DFT results

crystal, symmetry, case, method, remark, result
tetragonal SbAl, I4₁/amd, -, DFT (r2SCAN), -, electronic DOS in a window of about ±0.2 eV centered on the Fermi energy 0.478 states/eV per atom; mean carrier speed at the Fermi energy 11.46 10⁵ m/s
hexagonal MoB₂, P6/mmm, on the lattice of VB2, DFT (r2SCAN), -, electronic DOS in a window of about ±0.2 eV centered on the Fermi energy 0.384 states/eV per atom; mean carrier speed at the Fermi energy 7.808 10⁵ m/s; elastic stiffness coefficient c11 825.4 GPa; elastic stiffness coefficient c12 292.5 GPa; elastic stiffness coefficient c13 387.1 GPa; elastic stiffness coefficient c33 716.7 GPa
tetragonal TaCoNiAl, P4mm, -, DFT (r2SCAN), -, electronic DOS in a window of about ±0.2 eV centered on the Fermi energy 0.593 states/eV per atom; mean carrier speed at the Fermi energy 3.927 10⁵ m/s; GH 100.5 GPa; aggregate Young's modulus Y (VRH) 259.9 GPa; elastic stiffness coefficient c11 313.8 GPa; elastic stiffness coefficient c12 155.8 GPa
gray tin (Sn), -, "+2.4% biaxial strain in the (111) plane, other dimensions held", r2SCAN+rVV10, -, electronic DOS in a window of about ±0.2 eV centered on the Fermi energy 0.049 states/eV per atom; E_strain 12.92 meV atom⁻¹; mean in-plane stress σ∥ (positive = tensile) 2.310 GPa
α-NbPd₃, -, -, DFT (r2SCAN), -, electronic DOS in a window of about ±0.2 eV centered on the Fermi energy 0.452 states/eV per atom; mean carrier speed at the Fermi energy 4.764 10⁵ m/s; in-plane Drude plasma frequency 4.926 eV; unscreened plasma frequency along c 3.660 eV; basal-plane ρλ 11.58 10⁻¹⁶ Ω m²; ρλ product along [001] 18.95 10⁻¹⁶ Ω m²
cubic ZrW₂, Fd3̄m, "+1% biaxial strain in the (110) plane, other dimensions held", rev-vdW-DF2, -, electronic DOS in a window of about ±0.2 eV centered on the Fermi energy 0.471 states/eV per atom
tetragonal CsO₂, -, -, DFT (r2SCAN), -, electronic DOS in a window of about ±0.2 eV centered on the Fermi energy 2.176 states/eV per atom; mean carrier speed at the Fermi energy 0.905 10⁵ m/s; directionally averaged bare plasma frequency 1.761 eV; in-plane Drude plasma frequency 1.343 eV; unscreened plasma frequency along c 2.385 eV; orientation-averaged ρλ product 14.63 10⁻¹⁶ Ω m²
AlB2-type NbB₂, -, at 8 GPa, DFT (LDA), -, electronic DOS in a window of about ±0.2 eV centered on the Fermi energy 0.316 states/eV per atom; mean carrier speed at the Fermi energy 8.710 10⁵ m/s
cubic CoCuAl₂, Fm3̄m, -, WC, -, electronic DOS in a window of about ±0.2 eV centered on the Fermi energy 0.509 states/eV per atom; mean carrier speed at the Fermi energy 5.610 10⁵ m/s
ThCr2Si2-type SrCo₂Si₂, -, on the lattice of LaCo2Si2, DFT-PBEsol, -, electronic DOS in a window of about ±0.2 eV centered on the Fermi energy 0.535 states/eV per atom
tetragonal Ta₂Si, I4/mcm, +2% biaxial strain in the (110) plane, DFT-PBEsol, -, electronic DOS in a window of about ±0.2 eV centered on the Fermi energy 0.559 states/eV per atom; directionally averaged bare plasma frequency 3.422 eV; orientation-averaged ρλ product 16.90 10⁻¹⁶ Ω m²; E_strain 16.16 meV atom⁻¹; mean in-plane stress σ∥ (positive = tensile) 7.879 GPa
B2 CoAl, -, -1.6% biaxial strain in the (001) plane, DFT-PBE, -, electronic DOS in a window of about ±0.2 eV centered on the Fermi energy 0.445 states/eV per atom; mean carrier speed at the Fermi energy 3.171 10⁵ m/s; directionally averaged bare plasma frequency 4.034 eV; in-plane Drude plasma frequency 3.859 eV; unscreened plasma frequency along c 4.364 eV; orientation-averaged ρλ product 14.72 10⁻¹⁶ Ω m²
rhombohedral Sb, R3̄m, at 0.5 GPa, PBEsol+SOC, doubtful, electronic DOS in a window of about ±0.2 eV centered on the Fermi energy 0.085 states/eV per atom